Hf₂TaSn [P4/mmm, No. 123] / r²SCAN / reflectance at 450 nm: 49 % / reflectance at 550 nm: 47 % / reflectance at 633 nm: 50 % / reflectance at 650 nm: 50 %
SrPtGeSi [Cmcm, No. 63] / r²SCAN / unscreened intraband plasma energy: 4.74 eV / minimum unscreened plasma energy over polarizations: 2.94 eV / lowest bulk plasmon energy: 15.40 eV / localized surface plasmon resonance quality factor −ε1/ε2 at 633 nm: 0.12 / absorptance averaged over the solar spectrum in the opaque limit: 44 % / daylight transmittance of a 10 nm film: 39 %
monoclinic ErO(OH) / r²SCAN / modulus of rigidity: 66.3 GPa / E: 169 GPa / ν: 0.28 / mass density: 7.85 g cm⁻³ / bulk modulus (K): 126 GPa / AU: 0.39
N₂TeSe₂ [C2/m, No. 12] / r²SCAN+rVV10 / bulk elastic modulus: 14 GPa
KLiHg₂Br₆ [R3̄, No. 148] / r²SCAN+rVV10 shifted to the HSE06 gap / optical absorption edge at 1 μm⁻¹ (direct transitions only): 3.49 eV / calculated absorption onset relative to the band gap: 0.00 eV / optical absorption edge at 10 μm⁻¹ (direct transitions only): 3.89 eV / α at 589 nm (direct transitions only): 0.00 per μm / maximum theoretical PV efficiency for a 0.5-micrometer-thick absorber (direct absorption only): 1.3 %
CoFeCrO₄ [P4₁22, No. 91] / r²SCAN+U / B/G: 2.62 / compressional wave velocity: 7.45 km/s / vt: 3.75 km/s / Debye sound velocity vD: 4.20 km/s / Debye temperature TD: 570 K / amorphous limit of the lattice thermal conductivity: 1.7 W/(m·K)
Y₃Pd₁₂Sb [P4/mmm, No. 123] / r²SCAN / maximum ρλ over the transport axes: 35.1 ×10⁻¹⁶ Ω m²
AgIn₂SbTe₂ [Cmc2₁, No. 36] / r²SCAN+rVV10 / C11: 60.6 GPa / C12: 32.7 GPa / C13: 25.1 GPa / C22: 59.8 GPa / C23: 25.6 GPa / C33: 70.5 GPa
Cs₃YU₂Te₆ [C2/m, No. 12] / r²SCAN+rVV10 shifted to the HSE06 gap / refractive index extrapolated to infinite wavelength: 2.51 / ε∞: 6.32 / optical constant n at 589 nm: 2.27 / long-wavelength birefringence: 0.248 / birefringence at a wavelength of 589 nm: 0.134 / optical absorption edge at 1 μm⁻¹ (direct transitions only): 1.24 eV
Am₄Pd₃Cu [Pmm2, No. 25] / r²SCAN / mean Bader effective charge QB of Am: 1.03 e / mean Bader effective charge QB of Pd: -1.13 e / mean Bader effective charge QB of Cu: -0.75 e
Hf2VCr3 [R-3m] / r²SCAN / paramagnetic Curie–Weiss temperature: -2400 K
Ba₂Sr₂Pd [P4/mmm, No. 123] / r²SCAN / formation energy per atom: -0.3 eV per atom